Calculated properties

Crystal; System; Functional; Remark; Result
AbbA-BccB-CbbC-AccA-stacked 4-layer GaSe; site order: bottom to top, uppercase = anion; rev-vdW-DF2; not checked against measurements; "atom-averaged electrostatic potential of layer 2 minus that of layer 1 (counting from the bottom) -13.4 mV; atom-averaged electrostatic potential of layer 3 minus that of layer 2 (counting from the bottom) 0.0 mV; atom-averaged electrostatic potential of layer 4 minus that of layer 3 (counting from the bottom) 13.4 mV"
6-layer stack of MoS2 in AbA BcB AbA BcB CaC AbA stacking; site order: bottom to top, uppercase = anion; optB86b-vdW; not checked against measurements; "atom-averaged electrostatic potential of layer 2 minus that of layer 1 (counting from the bottom) -48.6 mV; atom-averaged electrostatic potential of layer 3 minus that of layer 2 (counting from the bottom) 56.8 mV; atom-averaged electrostatic potential of layer 4 minus that of layer 3 (counting from the bottom) -58.3 mV; atom-averaged electrostatic potential of layer 5 minus that of layer 4 (counting from the bottom) -59.5 mV; atom-averaged electrostatic potential of layer 6 minus that of layer 5 (counting from the bottom) -66.5 mV"